First-principles data

Within HSE06+BSE, SeOF2 [P2_1/m, monoclinic] is found to have an EB of the lowest-lying direct exciton of 3.308 eV and an excitation energy of the lowest-lying bright excitonic state of 2.458 eV.
Within G0W0+BSE, GaNbF8 [Cmmm, orthorhombic] is found to have an EB of the lowest-lying direct exciton of 1.718 eV, a spectral reflectance at 589 nm of 4.745 % and an optical constant n at 589 nm of 1.557.
Within HSE06+BSE, double perovskite MgLa2GeO6 (-2% equibiaxial strain in (0001)) (remark: doubtful) is found to have an EB of the lowest-lying direct exciton of 0.553 eV, an excitation energy of the lowest-lying bright excitonic state of 5.649 eV and a refractive index n at 589 nm with electron-hole interaction of 2.136.
Within HSE06+BSE, C7H6IN3O4S2 [P1, triclinic] is found to have an EB of the lowest-lying direct exciton of 1.310 eV, an excitation energy of the lowest-lying bright excitonic state of 3.233 eV and a refractive index n at 589 nm with electron-hole interaction of 2.034.
scheelite-type RbReO4 was studied in G0W0+BSE, where its EB of the lowest-lying direct exciton equals 3.189 eV, its excitation energy of the lowest-lying bright excitonic state equals 4.418 eV and its refractive index n at 589 nm with electron-hole interaction equals 1.663.
BaAgPO4 [P-42c, tetragonal] was studied in HSE06+BSE, where its EB of the lowest-lying direct exciton equals 1.367 eV, its excitation energy of the lowest-lying bright excitonic state equals 2.793 eV, its spectral reflectance at 589 nm equals 6.685 % and its optical constant n at 589 nm equals 1.697.
Within HSE06+BSE, KMgBiCl6 [P312, trigonal] (P = 3 GPa) is found to have an EB of the lowest-lying direct exciton of 0.960 eV, an excitation energy of the lowest-lying bright excitonic state of 4.078 eV and a refractive index n at 589 nm with electron-hole interaction of 2.030.
Within HSE06+BSE, SiSe2 [P-3m1, trigonal] is found to have an EB of the lowest-lying direct exciton of 0.242 eV.
Na2PbMnP2O8 [P-3m1, trigonal] was studied in HSE06+BSE, where its EB of the lowest-lying direct exciton equals 0.892 eV, its excitation energy of the lowest-lying bright excitonic state equals 4.245 eV and its refractive index n at 589 nm with electron-hole interaction equals 1.803.
Within HSE06+BSE, C10H10Cl2CdN6O2 [P-1] (+2.4% biaxial strain in the (001) plane) is found to have an EB of the lowest-lying direct exciton of 2.483 eV.
Within HSE06+BSE, C2H5AsO2 [P1, triclinic] (P = 4 GPa) is found to have an EB of the lowest-lying direct exciton of 2.325 eV, an excitation energy of the lowest-lying bright excitonic state of 4.513 eV and a refractive index n at 589 nm with electron-hole interaction of 1.989.
Li6PO5F [F-43m] was studied in HSE06+BSE, where its EB of the lowest-lying direct exciton equals 1.691 eV, its excitation energy of the lowest-lying bright excitonic state equals 5.587 eV, its absorption edge at α = 10 μm⁻¹ equals 5.375 eV, its spectral reflectance at 589 nm equals 5.779 % and its optical constant n at 589 nm equals 1.633.
YAB (YAl3B4O12) [R32, rhombohedral] (P = 16 GPa) was studied in HSE06+BSE, where its EB of the lowest-lying direct exciton equals 1.408 eV, its excitation energy of the lowest-lying bright excitonic state equals 6.539 eV and its refractive index n at 589 nm with electron-hole interaction equals 1.822. When YAl3B4O12 (R32) at ambient pressure is measured, the refractive index is 1.6869 (at 1064 nm, along c).
Within HSE06+BSE, PSeF3 [Pmn2_1, orthorhombic] (P = 8 GPa) is found to have an EB of the lowest-lying direct exciton of 1.398 eV, an excitation energy of the lowest-lying bright excitonic state of 3.523 eV and a refractive index n at 589 nm with electron-hole interaction of 1.841.
ordered Zr0.5Ti0.5O2 [P-42_1m, tetragonal] (uniaxially strained by +2% along [001]) was studied in G0W0+BSE, where its EB of the lowest-lying direct exciton equals 0.588 eV and its refractive index n at 589 nm with electron-hole interaction equals 2.464. Measurements on Zr0.5Ti0.5O2 (Pbcn) find a refractive index of 2.2 (film, at 500 nm).
Within G0W0+BSE, CS2 [P4_2/mnm, tetragonal] is found to have an EB of the lowest-lying direct exciton of 2.278 eV, an excitation energy of the lowest-lying bright excitonic state of 3.643 eV and a refractive index n at 589 nm with electron-hole interaction of 1.859.